Calculations on aqueous [Sb(C2O4)(OH)2]⁻ (seesaw, singlet, ligand bound by 2 carboxyl O; ligand, in any protonation state: oxalate) with B3LYP-D4/C-PCM with 12 explicit outer waters yield a mean length of the Sb–O bonds to the ligand's carboxyl donors of 2.253 Å, a Sb–O(H) bond length (avg.) of 2.035 Å, a no. of H-bonds donated to outer H₂O of 2 and a H-bond count with outer waters (solute as acceptor) of 7.